Computed values

When a (101)-oriented surface of F16HgMoO16P8Tl6 (space group C2/m) is calculated with r²SCAN+rVV10 (remark: perhaps lowered by a distortion), the γ_surf is 0.21 J/m^2.
When Zn7Be24GeTe32 (space group P-43m) is calculated with r²SCANh, the theoretical bandgap is 1.68 eV.
When AlInPd4 (space group Pmc21) is calculated with r²SCAN+rVV10, the crystal density is 10.27 g/cm3, the E_coh per atom is 4.71 eV per atom and the DOS at E_F is 0.397 per eV per atom.
When Mg2O7Zn5 (space group I4/mmm) is calculated with HSE06, the theoretical minimum direct energy gap is 4.35 eV, the crystal density is 6.00 g/cm3 and the energy relative to competing phases is 93 meV/atom.
We ran r2SCAN on a (21-31)-oriented surface of CdMg2S3 (space group P3m1) and found that its γ_surf is 0.65 J/m^2.
We ran r²SCAN+rVV10 on CsP2Si3 (space group Cmc21) and found that its total magnetic moment per atom is 0.00 μB per atom.
We ran r2SCAN on a (10-13)-oriented surface of CuNiSb2 (space group P-3m1) (NSP calculation) and found that its electron work function is 4.46 eV.
We ran r2SCAN on Al3Co2Os (space group P-3m1) and found that its current spin polarisation (positive for majority spin) is 0.00 %, its smallest principal value of the plasma frequency tensor is 3.20 eV, its maximum plasma frequency over all directions is 4.73 eV, its product of bulk resistivity and electron mean free path is 18.2 10⁻¹⁶ Ω m², its resistivity × electron MFP, best axis is 15.0 10⁻¹⁶ Ω m² and its resistivity times electron mean free path along the axis where the product is largest is 31.5 10⁻¹⁶ Ω m².
We ran r2SCAN on Co3CsS4 (space group P6/mmm) (remark: the magnetic order is undecided) and found that its maximum magnetic moment on an individual atom is 1.59 μ_B and its saturation magnetic polarisation J_s is 0.25 T.
We ran r2SCAN on Mg6N12ScZr5 (space group P2/c) and found that its total magnetic moment per atom is 0.00 μB per atom.
When a Cu_i center in Mg2O4Zr (space group P4122) is calculated with the study of a defect (r²SCAN, against HSE06's band edges, with one trapped carrier's self-interaction removed), the mid-gap defect formation energy in the most favourable chemical-potential limit is 2.44 eV and the E_f(Cu_i) at E_F = E_VBM + E_g/2 with μ_Cu at its elemental value is 2.44 eV.
When As2Cu6KNi2Si6Sm3 (space group P-4m2) is calculated with r2SCAN, the mean atomic volume is 17.0 A^3/atom.
We ran r2SCAN on As2Ir2OsS4 (space group P21/c) (NSP calculation) and found that its crystal density is 9.57 g/cm3 and its E_coh per atom is 5.02 eV per atom.
We ran r2SCAN on Li2WO4·H2O (space group Ama2) and found that its crystal density is 3.53 g/cm3, its energy relative to competing phases is 44 meV/atom and its E_coh per atom is 4.96 eV per atom.
When BeCu2S4Si (space group I-4) is calculated with HSE06, the theoretical bandgap is 2.99 eV.
We ran r²SCAN+rVV10 on Ca2Cd2S5Sr (space group R3m) and found that its crystal density is 4.09 g/cm3, its energy relative to competing phases is 46 meV/atom and its E_coh per atom is 4.19 eV per atom.